Within PET-OMat-S (machine-learned potential), hexagonal Ge2PtTi6 (P-62m) is found to have an atomic volume of 16.6 Å³/atom. Within HSE, the monoclinic Cu3In2Pd4 (1 0 0) surface (C2/m) (8.0 Å film) is found to have a work function φ of 4.35 eV. The (0001) surface of CaMg3 (P63/mmc) (10.6 Å film) was studied in r²SCAN, where its surface energy per unit area equals 0.63 J/m2. the monoclinic AlCa2GaIr2 (0 0 1) surface (C2/c) (4.2 Å film) was studied in GGA-PBEsol, where its work function φ equals 3.03 eV. An indium substitutional on germanium (site 2 of 3) in tetragonal Au3Ge4La2Pd (P-4m2) (1 in 16) was studied in r²SCAN (remark: doubtful), where its energy of substitution equals -0.22 eV. tetragonal InPt2Sc3 (P4/mmm) was studied in PET-OMat-S (machine-learned potential), where its atomic volume equals 19.7 Å³/atom. Within GGA-PBEsol, cubic AlCa6FeO2 (Fm-3m) is found to have a density of states within about 0.4 eV of the Fermi energy of 0.884 states/eV per atom, a spin polarisation of the electronic states near the Fermi level of -55.79 %, a largest atomic spin magnetic moment of 2.609 μB and a mixing enthalpy with respect to Pm-3m Ca3AlO and Pm-3m Ca3FeO of 10.83 meV per atom. orthorhombic Ge3SiW2 (Amm2) was studied in PET-OMAD-S (machine-learned potential), where its θ_D from elastic constants equals 382.6 K. Zr10Ga3Bi3 (P-62m) was studied in r²SCAN, where its a-axis lattice constant equals 8.402 Å and its cell parameter along the c axis equals 5.765 Å. Within r²SCAN+rVV10, rhombohedral BiGaGe2Te5 (R3m) is found to have an a-axis lattice constant of 4.171 Å and a cell parameter along the c axis of 52.33 Å. Ba2YS3 (P-3m1) was studied in GGA-PBEsol, where its atomic volume equals 26.9 Å³/atom. Within HSE, a germanium substitutional on aluminum (next to 6 Al, 3 Co, 4 Rh and 1 Ru) in monoclinic Al5Co2Rh2Ru (Cm) (1 in 15) is found to have a density of states within about 0.4 eV of the Fermi energy of 0.128 states/eV per atom. Within optB88-vdW, tetragonal ClFeMoO4 (P4/nmm) (remark: not the ground state) is found to have a largest atomic spin magnetic moment of 3.864 μB. Pb substituting for As (3-fold site) in As4Se3 (R-3m) (1 in 28) was studied in DFT-LDA (remark: doubtful: it includes the strain energy of another functional's geometry), where its energy of substitution equals 0.27 eV. Within DFT-LDA, a neutral vacancy on the tantalum sublattice (11-fold site) in a sheet of Ta2Te3 (30-atom cell, Ta-rich) (remark: doubtful: it includes the strain energy of another functional's geometry) is found to have a ΔE_f of 1.21 eV. Zn substituting for Hg (site 1 of 2) in LiHg2AlSe4 (I-4) (1 in 10) was studied in r²SCAN, where its energy of substitution equals -1.16 eV.